Calculated properties

Crystal; Case; Functional; Remark; Result
P63mc 4H-SiC with 6.25% Mn occupancy of the Si sublattice (3.0×10²¹ cm⁻³); periodic array of neutral dopants, site beside 4 C (quasi-cubic), at the undoped r2SCAN lattice, site symmetry 3m; r²SCAN; "not checked against measurements; another form is close in energy, and other methods may prefer it"; "mean linear eigenstrain of the cell 0.301 %; c-axis lattice strain upon cell relaxation 0.228 %; relative linear expansion perpendicular to c expected on cell optimization 0.337 %; ratio of linear lattice strain to dopant concentration, ε/N 0.99 Å^3; computed lattice-strain component of ΔEg upon doping 0.006 eV"
substitutional nitrogen (N_O) with additional hydrogen near the a-Al2O3/a-InGa3Zn2O8 heterointerface; z = 2.5 Å into amorphous InGa3Zn2O8, with z = 0 at interface 1; r²SCAN; "one site in one model; the glass itself may hold the carrier; the passivant doesn't stay bonded at the defect; includes a wider rearrangement of the stack; an unsure charge correction; the same calculation in HSE06 missed its lab check"; "(+6/0) charge transition level above the a-InGa3Zn2O8 VBM 1.14 eV; (+5/0) charge transition level above the a-InGa3Zn2O8 VBM 1.16 eV"
amorphous In-Ga-Zn oxide (In:Ga:Zn = 3:1:1); "O atom (bonded to 2 In and 1 Ga; 2.75 Å from the defect) at an O vacancy with one H 3.6 Å away (charge -1; as H on metal; the missing O was bonded to 3 In; the metals nearest to the vacant site are Ga at 1.7 Å, In at 1.7 Å, In at 2.3 Å, In at 3.1 Å and In at 3.1 Å)"; r²SCAN; "not checked against measurements; a learned potential made the glass; it may ionize in a larger cell; metals trap two of the electrons, and in HSE06 such forms are almost never as stable as charge +1; without the cell's charged background, about 0.2 eV higher per unit of positive charge; with the core hole its sign may differ"; "O 1s binding energy shift in the initial-state approximation, relative to the O mean in the pristine film -0.05 eV; O 1s BE shift (initial state only, same atom, defective minus pristine) -0.02 eV"
the reaction Si2H6* → SiH3SiH2* + H* on Ru/Si-terminated CsCl-type RuSi(110) precovered with 3.1 PF3 per nm²; 0.97 nm² cell; harmonic transition-state theory on rev-vdW-DF2; this method missed its lab check on clean surfaces' barriers; log₁₀ of the reaction probability per gas-surface collision at 300 °C, without blocking by the layer 0.0